Computed values

## a free-standing (110) film of 16 cation layers cut from polar orthorhombic (Pca21) ZrO2, polar axis c, bare
r²SCAN+rVV10 results
remark: not checked against measurements; the k-mesh can miss a band edge
electron affinity (from the bulk band edge, mean of both faces): 1.72 eV

## free-standing Hf0.5Zr0.5O2 slab (parent phase: polar orthorhombic Pca21, orientation: (001), cation layers: 12), polar axis c, Hf and Zr in alternate planes, with 1 × (F⁻ added on the positive face and O replaced by F on the negative face) per 26 Å² cell
r²SCAN+rVV10 results
remark: not checked against measurements; the k-mesh can miss a band edge
electron affinity (from the bulk band edge, polarization's positive face): 2.33 eV
electron affinity (from the bulk band edge, polarization's negative face): 2.79 eV

## free-standing HfO2 slab (parent phase: polar orthorhombic Pca21, orientation: (010), cation layers: 6), polar axis c, with 1 × (O replaced by 2 Cl) on each face per 26 Å² cell
r²SCAN+rVV10 results
remark: not checked against measurements; the k-mesh can miss a band edge
electron affinity (from the bulk band edge, mean of both faces): 3.91 eV

## free-standing (0001) film of 9 cation layers cut from layered hexagonal (P63/mmc) AlN, indexed on a 3.3 × 3.3 × 4.1 Å cell, bare
one-shot HSE06 on r²SCAN+rVV10 orbitals and geometries results
remark: not checked against measurements; the k-mesh can miss a band edge
electron affinity (from the bulk band edge, mean of both faces): 0.86 eV

## a free-standing (101) film of 6 cation layers cut from rutile (P42/mnm) SnO2, in-plane lattice relaxed, with areas as cut, bare
one-shot HSE06 on r²SCAN+rVV10 orbitals and geometries results
remark: not checked against measurements; a one-shot gap may be too wide; the k-mesh can miss a band edge
electron affinity (from the bulk band edge, mean of both faces): 5.82 eV

## a free-standing (110) film of 4 cation layers cut from rutile (P42/mnm) TiO2, 2×1 cell, with 1 H2O taken up on each face per 38 Å² cell
one-shot HSE06 on r²SCAN+rVV10 orbitals and geometries results
remark: not checked against measurements; sensitive to the arrangement of H; one-shot gaps come out too wide in this compound; the k-mesh can miss a band edge
electron affinity (from the bulk band edge, mean of both faces): 3.23 eV

## 10-cation-layer free-standing (11-20) slab of hexagonal wurtzite GaN (P63mc), with 1 HF taken up on each face per 29 Å² cell
one-shot HSE06 on r²SCAN+rVV10 orbitals and geometries results
remark: not checked against measurements; sensitive to the arrangement of H; the k-mesh can miss a band edge
electron affinity (from the bulk band edge, mean of both faces): 4.41 eV

## free-standing θ-Al2O3(100) slab (C2/m) with 3 cation layers, indexed on a 11.8 × 2.9 × 5.6 Å cell, bare
r²SCAN+rVV10 results
remark: not checked against measurements; the k-mesh can miss a band edge
electron affinity (from the bulk band edge, face with the higher vacuum level): 4.09 eV
electron affinity (from the bulk band edge, face with the lower vacuum level): 1.45 eV

## a free-standing (100) film of 6 cation layers cut from rutile (P42/mnm) GeO2, bare
r²SCAN+rVV10 results
remark: not checked against measurements; the k-mesh can miss a band edge
electron affinity (from the bulk band edge, mean of both faces): 6.18 eV

## C2/m β-Ga2O3 as a free-standing (100) film of 6 cation layers, indexed on a 12.2 × 3.0 × 5.8 Å cell, bare
one-shot HSE06 on r²SCAN+rVV10 orbitals and geometries results
remark: not checked against measurements; the k-mesh can miss a band edge
electron affinity (from the bulk band edge, mean of both faces): 4.06 eV